| crystal | space group | theory | remark | formation energy [eV atom⁻¹] |
|---|---|---|---|---|
| CoNiGe4 | R-3m | DFT (PBEsol) | - | -0.23 |
| layered perovskite Sr2MoO4 | I4/mmm | DFT-LDA | doubtful: it includes the strain energy of another functional's geometry | -2.90 |
| NbPt3Se8 | P2/m | PBE+D3(BJ) | - | -0.40 |
| Mg3Y2In3 | P-6m2 | DFT-LDA | doubtful: it includes the strain energy of another functional's geometry | -0.07 |